Computed values

formula & symmetry & system & method & remark & result \\
\hline
hydroxylated α-Al2O3(0001), with 15.3 bridging OH per nm² & - & band of the bend of OH bonded to two Al (the 4th highest in wavenumber of 4 such; one mode per cell) at the reacting site before the step O-H* + SiMe3Cl → O-SiMe3* + HCl, 1.4 nm² cell & PBEsol & such values missed their lab check in r2SCAN+rVV10; less sure, as it couples to atoms that were held & ω$_{harm}$ 737 cm⁻¹ \\
otherwise H-covered Si(110) & - & band of the bend of SiH bonded to Ge and two Si (2 modes per cell) at the reacting site before the step GeH3* → GeH* + H2(g) (at two bonded surface atoms (Ge-GeH3 and Ge-H)), 1.3 nm² cell & rev-vdW-DF2 & - & intensity-weighted centroid of the harmonic frequencies 606 cm⁻¹ \\
alpha-quartz SiO2 & P3221 & Zr on Si's site next to interstitial H, charge -1, C1 symmetry, local vibrational mode: the 3rd highest of 4, in a phonon gap & r2SCAN & its lab check passed, but had no case like this & harmonic vibrational wavenumber 989 cm⁻¹; harmonic vibrational frequency (72-site supercell, single k-point) 993 cm⁻¹ \\
hydroxylated monoclinic HfO2(001), with 7.6 bridging OH per nm² & - & band of the bend of OH bonded to two Hf (mixed with the skeletal bend at OH bonded to two Hf; antisymmetric Hf-O stretch of OH bonded to two Hf; the 5th highest in wavenumber of 5 such; one mode per cell) at the reacting site after the step O-H* + HfCl4 → O-HfCl3* + HCl, 1.1 nm² cell & PBEsol & such values missed their lab check in r2SCAN+rVV10; the product may have lower forms; less sure, as it couples to atoms that were held & ω$_{harm}$ 513 cm⁻¹ \\
monoclinic ZnGaInO$_{4}$ & P2/m, No. 10 & N-Si pair (N$_{\mathrm{O}}$–Si$_{\mathrm{Ga}}$), Ga and Zn ordered in rows, charge 0, C1 symmetry, local vibrational mode: the 2nd highest of 4, mainly a stretch of O-Si & HSE06 at r2SCAN's lattice & its lab check passed, but had no case like this & harmonic vibrational wavenumber 846 cm⁻¹ \\
(0001) face of beta-Si$_{3}$N$_{4}$ carrying 6.0 NH$_{2}$ sites and 6.0 NH sites per nm² & - & band of the scissor of NH2 bonded to Si (5 modes per cell) at the reacting site before the step Mo(CO)6 → Mo(CO)5* + CO, 1.5 nm² cell & r2SCAN+rVV10 & such values missed their lab check in r2SCAN+rVV10 & intensity-weighted centroid of the harmonic frequencies 1530 cm⁻¹; vibrational wavenumber in the harmonic approximation with hydrogen exchanged for deuterium 1143 cm⁻¹ \\
zinc-blende Si$_{0.5}$Ge$_{0.5}$ & F$\bar{4}$3m, No. 216 & interstitial Si, an ordered alloy, charge 0, C1 symmetry, local vibrational mode: the highest of 4 & PBEsol at r2SCAN's lattice & - & harmonic vibrational frequency (64-site supercell, single k-point) 476 cm⁻¹ \\
zincblende ZnS(110) surface with one H$_{2}$S adsorbed per surface Zn atom and 1/3 of the molecules dissociated to SH + H & - & band of the S-H stretch of SH bonded to Zn (the lower in wavenumber of 2 such; one mode per cell), 1.2 nm² cell & r2SCAN+rVV10 & - & ω$_{harm}$ 2567 cm⁻¹; anharmonic frequency (Morse estimate) 2441 cm⁻¹; vibrational wavenumber in the harmonic approximation with hydrogen exchanged for deuterium 1843 cm⁻¹ \\
gaseous PdH2⁺ & - & doublet, rearranged, cation of: palladium dihydride & ωB97X-D3(BJ) & - & harmonic vibrational frequency of mode 1 of 3 (ascending order) 1167 cm⁻¹; harmonic vibrational frequency of mode 2 of 3 (ascending order) 1302 cm⁻¹; harmonic vibrational frequency of mode 3 of 3 (ascending order) 3789 cm⁻¹ \\
(2×1)-reconstructed Ge(100) surface with each dimer capped by one OH and one H and all OH on the same side of the row & - & band of the bend of OH bonded to Ge (4 modes per cell) at the reacting site before the step O-H* + HfCl4 → O-HfCl3* + HCl, 1.3 nm² cell & PBEsol & - & intensity-weighted centroid of the harmonic frequencies 914 cm⁻¹ \\
4H-SiC & P6$_{3}$mc, No. 186 & C-H pair (C$_{\mathrm{i}}$–H$_{\mathrm{i}}$), 4H polytype, charge -1, C1 symmetry, local vibrational mode: the 2nd highest of 7 found about its light atoms, a bend or wag of H across its bond to C & r2SCAN & further local modes may be missing & harmonic vibrational wavenumber 1465 cm⁻¹; harmonic frequency with ¹³C substituted for ¹²C at the defect C atom 1463 cm⁻¹; harmonic frequency with one ¹²C atom 1.46 Å from the defect's C replaced by ¹³C 1462 cm⁻¹ \\